First-principles data

With r2SCAN, we obtain for Ti4HfC4N (#166) a volumetric mass density of 6.84 g/cc, a formation energy ΔE_cp relative to the most competing phases of 46 meV/atom, a cohesive energy (E_coh) of 7.21 eV per atom and a density of states at the Fermi level of 0.20 per eV per atom.
With r2SCAN+rVV10, we obtain for Er2RhAs2 (P63/mmc) (remark: 4f moments left out) a magnetization M of 0.00 μB/atom.
With r2SCAN+rVV10, we obtain for Ba12MoSn4P11 (barium molybdenum tin phosphide) (#1) a rigidity modulus of 21 GPa and a Young's modulus (Y) of 54 GPa.
Calculations on RbTiO(OH)3 (R-3) with HSE06 yield a computed smallest valence-to-conduction band separation at the same k-point of 6.66 eV, a computed E_g^SOC of 6.55 eV, a volumetric mass density of 2.52 g/cc and a formation energy ΔE_cp relative to the most competing phases of 32 meV/atom.
Calculations on V3Mo2Re4N8 (vanadium molybdenum rhenium nitride) (#157) with r2SCAN yield a maximum local moment m_max of 0.10 μ_B, a μ_0M of 0.02 T and an abs(P(E_F)) of 6 %.
Calculations on TaRe2 (I4/mmm) with r2SCAN yield a bulk modulus B_0 of 323 GPa.
Calculations on ScPd4In3 intermetallic (#229) with r2SCAN yield a magnetization M of 0.00 μB/atom.
Calculations on Pd3SnGeSb (Pnma) with r2SCAN yield a volumetric mass density of 9.27 g/cc, a formation energy ΔE_cp relative to the most competing phases of 57 meV/atom, a cohesive energy (E_coh) of 4.05 eV per atom and a density of states at the Fermi level of 0.33 per eV per atom.
With BEEF-vdW, we obtain for NaZr2N3 (sodium zirconium nitride) (#194) (compare: structure) a formation energy calculated with the BEEF-vdW functional of -1.326 eV per atom, a Bayesian error estimate for the energy of formation (BEEF-vdW) of 0.224 eV per atom, an ensemble spread of the energy difference from the lower-energy structure in the trial report of 2 meV/atom and a proportion of the ensemble in which it is energetically favoured over the lower-lying structure from its trial report of 0.00 %.
Calculations on SrPt2Si2 (strontium platinum silicide) (#129) with r2SCAN yield a volumetric mass density of 9.68 g/cc, a formation energy ΔE_cp relative to the most competing phases of 29 meV/atom, a cohesive energy (E_coh) of 5.47 eV per atom and a density of states at the Fermi level of 0.41 per eV per atom.
With r2SCAN, we obtain for Sr7Ru12O40 (#12) a volumetric mass density of 4.94 g/cc, a formation energy ΔE_cp relative to the most competing phases of 25 meV/atom and a cohesive energy (E_coh) of 5.03 eV per atom.
Calculations on InAs3O9 (#188) with r2SCAN yield an enthalpy of formation of -1.34 eV per atom.
With HSE06, we obtain for Ag3SbSe4 (#121) a computed energy gap of 0.51 eV.
With r2SCAN+U, we obtain for La2NiGaO6 (lanthanum nickel gallium oxide) (#14) an atomic volume of 11.7 A^3/atom.
Calculations on the (001) surface of ReSiB (I4mm) with r2SCAN yield a specific surface energy of 2.86 J m⁻².
With HSE06+D3, we obtain for Li2GaAlTe4 (lithium gallium aluminum telluride) (#82) a magnetization M of 0.00 μB/atom.